First-principles data

Compound & System & Functional & Remark & Result \\
\hline
HF2⁻/NH4⁺ etching of the Ge-H bond of GeH3-H in water & with 3 extra waters treated explicitly, 1 mol L⁻¹ preassembled etchant, direct pathway involving no adduct & ωB97M-V/SMD//B3LYP-D4 & this method missed its lab check; ωB97M-V's barriers for Ge and SiGe are far above those from measured etch rates & overall free-energy barrier ΔG‡ (25 °C, largest climb from the reactants or any earlier minimum) 127.5 kJ mol⁻¹; common logarithm of the transition-state theory (TST) rate per bond per second with 1 molar pre-associated etchant at 25 °C -9.5 \\
the aqueous cleavage of the Ta-O bond of TaO(OH)2-OTaO(OH)2 (a cluster model of Ta2O5) by OH⁻ & 4 further explicit waters, etchant at 1 mol/L, hydrolysis & LC-ωPBE-D3(BJ)/SMD//B3LYP-D4 & this method missed its lab check; the metal has fewer neighbors than in many solids, so may react far more easily than its film; the metal may hold too few waters; ωB97M-V's barriers on metals are below measured ones; forms with a further bridge, which can be much lower, were left out & overall free-energy barrier ΔG‡ (25 °C, largest climb from the reactants or any earlier minimum) 56.3 kJ mol⁻¹; log₁₀(k_TST/s⁻¹) per bond (25 °C, [etchant] = 1 M) 2.9 \\